MS2 run on orthorhombic Zr2Co2Li (Immm), uniaxial strain ∥ [010]: -2% finished: strain energy per atom = 2.757 meV/atom, uniaxial stress (tension positive) = -2.711 GPa
Stillinger-Weber (force field) run on tetragonal ordered Cd0.6Hg0.4S0.6Te0.4 (I-4m2), uniaxial strain ∥ [001]: +2.4% finished: strain energy per atom = 2.486 meV/atom, uniaxial stress (tension positive) = 1.185 GPa
mBEEF run on BeCdZnSe3 (Imm2), -3.6% uniaxial strain along [010] finished: strain energy per atom = 9.263 meV/atom, uniaxial stress (tension positive) = -3.283 GPa
r2SCAN meta-GGA run on monoclinic W10O29 (P2/m), +1.2% shear, axes [001] and [010] (remark: doubtful: the cells may differ in a second way, such as a distortion that only some of them made, so their differences needn't come from the stated change) finished: strain energy per atom = -0.175 meV/atom
SevenNet-l3i5 (machine-learned potential) run on orthorhombic ZrNb3Si2 (Fmm2), ε_biax = -1% in the (010) plane finished: strain energy per atom = 2.779 meV/atom, mean in-plane normal stress in the tension-positive convention = -2.647 GPa
PET-OMat-S (machine-learned potential) run on rhombohedral NdMgPO (R-3m), ε_biax = +0.8% in the (11-20) plane finished: strain energy per atom = 1.085 meV/atom, mean in-plane normal stress in the tension-positive convention = 1.115 GPa
DFT-LDA run on hexagonal xenon (Xe) (P6_3/mmc), ε_biax = -2.4% in the (0001) plane finished: strain energy per atom = 3.959 meV/atom, mean in-plane normal stress in the tension-positive convention = -0.455 GPa
MACE-MPA-0 (machine-learned potential) run on tetragonal V5Ga4 (I4/mmm), +2.25% biaxial strain parallel to (001), zero out-of-plane strain finished: strain energy per atom = 11.54 meV/atom, mean in-plane normal stress in the tension-positive convention = 5.463 GPa
SevenNet-l3i5 (machine-learned potential) run on tetragonal Co4PtAl5 (P4/mmm), ε_biax = -1.6% in the (001) plane finished: strain energy per atom = 3.417 meV/atom, mean in-plane normal stress in the tension-positive convention = -2.796 GPa
GFN1-xTB (tight binding) run on SC16 GaAs (Pa-3), +2.4% biaxial strain in the (001) plane, other dimensions held finished: strain energy per atom = 9.788 meV/atom, mean in-plane normal stress in the tension-positive convention = 2.793 GPa
r2SCAN meta-GGA run on monoclinic ordered Sn0.5Ge0.5Si2C2 (Cm), ε_biax = -2.4% in the (010) plane (remark: doubtful) finished: strain energy per atom = 17.84 meV/atom
PET-MAD-S 1.6 (machine-learned potential) run on trigonal Nb3Al2Mo4 (P-3m1), -4.5% [1-100] uniaxial strain, lateral dimensions fixed finished: strain energy per atom = 30.95 meV/atom, uniaxial stress (tension positive) = -14.29 GPa
r2SCAN meta-GGA run on Y3GaO6 (Cmc21), +2% biaxial strain in the (001) plane, other dimensions held finished: strain energy per atom = 9.873 meV/atom, mean in-plane normal stress in the tension-positive convention = 6.005 GPa
DFT (PBEsol) run on InGa3PSb3 (Amm2), +3% biaxial strain in the (100) plane, other dimensions held finished: strain energy per atom = 18.41 meV/atom, mean in-plane normal stress in the tension-positive convention = 3.436 GPa
PET-OMAD-S (machine-learned potential) run on Hg2Cd3Te5 (R3m), -1% biaxial strain in the (11-20) plane finished: strain energy per atom = 1.230 meV/atom, mean in-plane normal stress in the tension-positive convention = -0.590 GPa
SevenNet-0 (machine-learned potential) run on orthorhombic ordered In0.2Ga0.8P0.6Sb0.4 (Imm2), +1.6% [001] uniaxial strain, lateral dimensions fixed finished: strain energy per atom = 1.563 meV/atom, uniaxial stress (tension positive) = 1.230 GPa